DFT results

compound; space group; case; method; remark; result
Tb-doped, O-deficient tetragonal HfO2 (P42/nmc) with Tb on 18.8% of cation sites and compensating vacancies on 4.69% of O sites; -; stress-free, one quasi-random Hf26Tb6O61 cell; r2SCAN meta-GGA; "not checked against measurements; the tetragonal cell is distorted, and is tetragonal only on average; nearer to cubic than to tetragonal"; average ion-clamped dielectric constant ε∞ 4.60
SiMe3Cl adsorbed on zinc-blende ZnS(110), with one H2S for each top Zn, a third of them split into SH and H; -; coverage 0.82 per nm², intact; r2SCAN+rVV10; not checked against measurements; electronic adsorption energy ΔE_ads, exothermic negative -0.44 eV
zinc blende gallium monophosphide; -; Pt atom occupying a Ga lattice site (Pt_{Ga}), net spin 1 μB at charge -2 and 0 μB at charge -3; HISS; -; "mass-weighted atomic displacement between the relaxed -2 and -3 charge states 2.38 amu^½ Å; maximum atomic displacement between charge states -2 and -3 0.11 Å"
zirconium disilicide; Cmcm; freestanding (001) thin film (t = 1.83 nm), 10 atomic layers, 300 K, current along [1-10]; RPBE on rescaled r2SCAN geometries; not checked against measurements; "conductance per unit width in the ballistic limit (Fermi energy shifted by -0.2 eV) 6.21 G₀/nm; conductance per unit width in the ballistic limit (Fermi energy shifted by -0.1 eV) 5.75 G₀/nm; conductance per unit width in the ballistic limit (Fermi energy shifted by +0.1 eV) 2.54 G₀/nm; conductance per unit width in the ballistic limit (Fermi energy shifted by +0.2 eV) 1.86 G₀/nm"
Si2Cl6* dissociation to SiCl2SiCl3* and Cl* on the Co/Si-terminated CoSi(100) surface with 13.7 preadsorbed Si atoms per nm²; -; 1.17 nm² cell; rev-vdW-DF2; -; "length of the breaking Si-Cl bond in the transition state 2.15 Å; TS imaginary mode frequency with a frozen slab (absolute value) 59 1/cm; net adsorbate charge at the transition state from Bader analysis -0.38 e; zero-point energy contribution to the forward activation barrier -0.02 eV"
gallium vacancy in the vicinity of the interface between a pseudomorphic Al0.25Ga0.75N layer and GaN(0001); -; 3.5 Å into the Al0.25Ga0.75N from interface 2, the N face, (000-1), of GaN against Al0.25Ga0.75N, at a site bonded to 4 N, Fermi level at the VBM of GaN, against α-Ga; HSE06 hybrid DFT; "one site in one model; a hybrid's energy for a metal is a doubtful reference; not checked against measurements"; "formation energy of the defect with charge q = 0 7.85 eV; formation energy of the defect with charge q = -1 9.20 eV; formation energy of the defect with charge q = -2 10.90 eV; formation energy of the defect with charge q = -3 13.01 eV"
CH3CN adsorbate on the silicon-terminated (111) face of CoSi2 already covered by 16.1 additional silicon atoms per square nanometer; -; 1.12 nm² cell; rev-vdW-DF2; this method missed its lab check on clean surfaces; "adsorbate binding energy (negative = attractive) -0.91 eV; E_ads − E_ads(clean surface), positive if weaker 0.34 eV"
amorphous indium-gallium oxide (2:1 In:Ga); -; "O atom (bonded to 2 In and 1 Ga; 3.27 Å from the defect) at an O vacancy (charge 0; the missing O was bonded to 2 In and 1 Ga; nearest metals In at 1.7 Å, In at 1.9 Å, Ga at 2.0 Å, In at 3.6 Å and In at 3.8 Å)"; LAK on r2SCAN geometries; "such values missed their lab check; a learned potential made the glass"; ¹⁷O quadrupole coupling constant (C_Q) -2.20 MHz
N dangling bond plus added H (two Si back-bonds) near the Si3N4/GaN polar-face interfaces; -; 2.5 Å into the amorphous Si3N4 from interface 2, the N face, (000-1), of GaN against Si3N4; HSE06 hybrid DFT; "one site in one model; a lower structure may be missing; not checked against measurements"; "EB for H relative to H_i 1.8 Å into a-Si3N4 (EF at GaN midgap, EB > 0 bound) -0.32 eV; H passivation (binding) energy vs. interstitial H at 1.8 Å depth in amorphous Si3N4, EC − EF = 0 in GaN, positive if bound 0.32 eV"
protonolysis channel of the gas-phase TaBr5 + (CH3)3CNH2 reaction leading to Ta((CH3)3CNH)Br4 + HBr; -; -; PBE0-D3(BJ)//ωB97X-D3(BJ); the same calculation in ωB97M-V missed its lab check on activation energies; enthalpy barrier at 298 K with respect to the free reactants on the singlet potential energy surface 27.5 kJ mol⁻¹
Si(001) 2x1 (rest of the surface covered with H); -; "reaction GeCl3* + H* → GeCl2* + HCl(g) (elimination from an adsorbed fragment; the group's Cl leaves with the other site's H) at the two atoms of one dimer (Si-GeCl3 and Si-H), 2.36 nm² cell"; RPBE//r2SCAN+rVV10; "not checked against measurements; the path's product lies well above the lowest"; "energy of the separated products relative to the initial state 2.51 eV; reaction energy to the bound products, pre-desorption 2.45 eV; ΔE_des (gaseous product) 0.06 eV"
Ge(100)-(2×1), with one OH and one H on each dimer, and every OH on the same side of the row; -; "surface Ge atom (bonded to O and 2 Ge, and to F of the adsorbate; 1.5 Å below the adsorbate-free surface's top heavy atom) beside reacted F2 (split into 2 × F (on Ge)), coverage 0.78 per nm²"; PBEsol ΔSCF on r2SCAN+rVV10 geometries; "a 3p hole stands in for the 3d one; other products may be lower"; "Ge 3d5/2 BE (vs. E_vac of the adsorbate-free surface, one-point calibration to experiment) 34.94 eV; Ge 3d5/2 binding energy shift relative to the substrate peak 1.07 eV"
hydroxylated m-HfO2(-111) slab with 2.3 singly coordinated and 2.3 bridge-bonded OH groups per nm² of surface; -; "O atom (bonded to C, and to Hf of the surface; accepting an H bond from O) of intact adsorbed 2,2,6,6-tetramethyl-3,5-heptanedione (enol), coverage 0.57 per nm²"; PBEsol ΔSCF on r2SCAN+rVV10 geometries; "its lab check passed, but had no case like this; at best metastable, as a reacted form is lower"; "O 1s BE (vs. E_vac of the adsorbate-free surface, one-point calibration to experiment) 537.39 eV; O 1s binding energy shift relative to the substrate peak 2.04 eV"
zirconium(IV) silicate; I41/amd; N atom occupying an O lattice site paired with a N atom occupying an O lattice site (N_{O}–N_{O}), charge 0, atom: N with 1 N at 1.52 Å, 1 Si at 1.74 Å and 2 Zr at 2.24 to 2.27 Å, part of the defect; r2SCAN meta-GGA; -; ground-state partial charge on nitrogen from Bader analysis -1.32 e
decomposition of surface-bound CH2CHCH2O to surface-bound CH2CHCH2 and oxygen adatom on Ni(111); -; -; harmonic transition-state theory on RPBE//rev-vdW-DF2; -; "log10 of the forward rate coefficient in s⁻¹ at 200 °C 8.3; log10 of the forward rate coefficient in s⁻¹ at 300 °C 9.1; log10 of the forward rate coefficient in s⁻¹ at 400 °C 9.8; log10 of the backward rate constant in site⁻¹ s⁻¹ at 300 °C and unit coverages 3.5"
hydroxylated α-cristobalite SiO2(101) (single silanols, 4.9 OH/nm²); -; "band of the rock of CH3 bonded to N (mixed with the antisymmetric N-C stretch of CH3 bonded to N; torsion of OH bonded to Si; the 2nd highest in wavenumber of 3 such; 8 modes per cell) at the reacting site after the step Zr-O-H* + Hf(NMe2)4 → Zr-O-Hf(NMe2)3* + HNMe2 (earlier: ZrCl4 binds at O-H and loses Cl as HCl, then H2O replaces the grafted group's Cl with OH, releasing HCl (three times)), 1.6 nm² cell"; rev-vdW-DF2; "such values missed their lab check in r2SCAN+rVV10; the product may have lower forms"; ω_harm (intensity-weighted mean) 1101 1/cm